Simulation summary

When orthorhombic Cu₃Au₂Zn₃ [Pmmm] is calculated with r2SCAN, the shear modulus is 38.1 GPa, the Young's modulus is 105 GPa, the Poisson ratio is 0.38, the density is 11.7 g/cm³, the hydrostatic bulk modulus is 141 GPa and the universal anisotropy index is 1.9.

When trigonal NaMnNpBr₆ [P3̄1c] is calculated with r²SCAN+U, the electrons per atom (filled shells, Mn 3d) is 5.2, the band centre from the valence band top (filled shells, Mn 3d) is -3.83 eV, the electrons per atom (filled shells, Np 6d) is 1.7, the electrons per atom (filled shells, Np 5f) is 4.2, the band centre from the valence band top (filled shells, Np 5f) is -0.30 eV and the electrons per atom (filled shells, Br 4p) is 5.5.

When monoclinic Ca₂CrTaO₆ [P2₁/m] is calculated with r²SCAN+U, the electrons per atom (filled shells, Cr 3d) is 4.1, the band centre from the valence band top (filled shells, Cr 3d) is -2.08 eV, the electrons per atom (filled shells, Ta 5d) is 2.4, the band centre from the valence band top (filled shells, Ta 5d) is -4.97 eV, the electrons per atom (filled shells, O 2p) is 5.1 and the band centre from the valence band top (filled shells, O 2p) is -3.24 eV.

When monoclinic BaSn₂Te₃ [C2/c] is calculated with r²SCAN+rVV10, the volume is 36.5 Å³/atom.

We ran HSE06 on NaLiOsCl6 [P-31c] and found that its calculated least direct gap is 1.56 eV.

We ran r²SCAN+rVV10 on Sm(OH)2Br [P21/m] and found that its electron mass (at 4° from [101]) is 0.55 m_e, its electron mass (along b) is 1.1 m_e and its electron mass (at 12° from [10−1]) is 1.7 m_e.

When cubic HfFe₄Sb [F4̄3m] is calculated with r2SCAN, the unscreened plasma energy of free electrons is 1.56 eV, the lowest plasmon is 18.46 eV, the sunlight absorbed by an opaque piece is 41 %, the daylight through a 10 nm film is 15 % and the mean interband ε2 from 800 to 2500 nm is 43.

We ran r2SCAN on rhombohedral AuIrSe₂ [R3̄m] and found that its field gradient Vzz (Se) is 5.44 ×10²¹ V/m² and its field gradient's asymmetry (Se) is 0.00.

When orthorhombic SrFeN₃ [Cmcm] is calculated with r²SCAN shifted to the HSE06 gap, the refractive index at 589 nm (along a) is 5.33, the refractive index at 589 nm (along b) is 3.57 and the refractive index at 589 nm (along c) is 3.11.

We ran r²SCAN+U on monoclinic BaMo₂O₂(P₂O₇)₂ [P2₁/c] and found that its mean Bader basin volume (Ba) is 25.7 Å³, its mean Bader basin volume (Mo) is 10.0 Å³, its mean Bader basin volume (P) is 2.8 Å³ and its mean Bader basin volume (O) is 15.6 Å³.

When PtSeS [R-3m] is calculated with r²SCAN+rVV10, the bulk modulus is 47 GPa.

We ran r2SCAN on orthorhombic SrBiO₂Cl [Cmcm] and found that its mean Bader basin volume (Sr) is 18.1 Å³, its mean Bader basin volume (Bi) is 21.3 Å³, its mean Bader basin volume (O) is 14.5 Å³ and its mean Bader basin volume (Cl) is 32.0 Å³.